Computed values

DFT-HSE06 predicts that aluminium diboride [No. 191] (uniaxially strained by +1% along [11̄00]) has an electronic density of states near the Fermi level (within about 0.2 eV) of 0.106 states/eV per atom, an elastic strain energy of 1.490 meV atom⁻¹ and a σ (uniaxial, tension positive) of 5.909 GPa.

DFT (LDA) predicts that HfPt₂Se₅Te [No. 156] (biaxial ε∥ = +1.5%, (0001) plane) has an electronic density of states near the Fermi level (within about 0.2 eV) of 0.193 states/eV per atom.

DFT-PBEsol predicts that Al₆TiW₂ [No. 21] (pressure: 12 GPa) has an electronic density of states near the Fermi level (within about 0.2 eV) of 0.770 states/eV per atom.

OFR2 predicts that B19 IrMo [No. 51] has an electronic density of states near the Fermi level (within about 0.2 eV) of 0.673 states/eV per atom and a mean Fermi speed of 5.506 10⁵ m/s.

DFT-r2SCAN gives InBiS2 [C2/m] an electronic density of states near the Fermi level (within about 0.2 eV) of 0.139 states/eV per atom.

DFT-HSE06 predicts that Ge₂Ni₂RuW [No. 99] has an electronic density of states near the Fermi level (within about 0.2 eV) of 0.227 states/eV per atom, a spin polarisation in the vicinity of the Fermi level of -0.46 % and a maximum local spin moment of 1.162 μB.

DFT (LDA) predicts that AlNb₃TiW₃ [No. 146] has an electronic density of states near the Fermi level (within about 0.2 eV) of 0.663 states/eV per atom.

BEEF-vdW predicts that CaLaTe₄Y₂ [No. 10] (uniaxially strained by +1.6% along [001], zero transverse strain) has an electronic density of states near the Fermi level (within about 0.2 eV) of 0.618 states/eV per atom, an elastic strain energy of 2.012 meV atom⁻¹ and a σ (uniaxial, tension positive) of 1.229 GPa.

SOGGA gives Ba₂CaRuSe₆ [No. 87] (biaxial ε∥ = +1.2%, (001) plane) an electronic density of states near the Fermi level (within about 0.2 eV) of 0.702 states/eV per atom, a spin polarisation in the vicinity of the Fermi level of -27.08 % and a maximum local spin moment of 0.418 μB.

HLE17 predicts that Ge₂Mn₂U [No. 139] ((001) plane strained biaxially by +3.6%, remaining dimensions unchanged) (remark: doubtful) has an electronic density of states near the Fermi level (within about 0.2 eV) of 1.023 states/eV per atom, a spin polarisation in the vicinity of the Fermi level of -62.79 % and a maximum local spin moment of 3.777 μB.

DFT-r2SCAN predicts that In2Bi3Sb [P-6m2] (remark: doubtful: the k-mesh, or the interpolation on it, may be too coarse) has an electronic density of states near the Fermi level (within about 0.2 eV) of 0.538 states/eV per atom.

DFT-HSE06 predicts that Au₅Nb [No. 65] ((001) plane strained biaxially by +2%, remaining dimensions unchanged) has an electronic density of states near the Fermi level (within about 0.2 eV) of 0.577 states/eV per atom, an elastic strain energy of 12.95 meV atom⁻¹ and a mean in-plane normal stress in the tension-positive convention of 5.608 GPa.

DFT-PBEsol predicts that CaCuO₂ [No. 65] (uniaxially strained by +1% along [001]) has an electronic density of states near the Fermi level (within about 0.2 eV) of 0.270 states/eV per atom, an elastic strain energy of 0.652 meV atom⁻¹ and a σ (uniaxial, tension positive) of 1.823 GPa.

HSEsol gives CoMo₅Ti₂ [No. 47] (uniaxially strained by +3% along [100], zero transverse strain) an electronic density of states near the Fermi level (within about 0.2 eV) of 0.561 states/eV per atom, a spin polarisation in the vicinity of the Fermi level of 20.25 % and a maximum local spin moment of 1.831 μB.

PBEsol+D3(BJ)-ATM predicts that AlHg₇ [No. 225] has an electronic density of states near the Fermi level (within about 0.2 eV) of 0.301 states/eV per atom.

TASK gives Mn₄Ti₅W [No. 123] an electronic density of states near the Fermi level (within about 0.2 eV) of 1.057 states/eV per atom.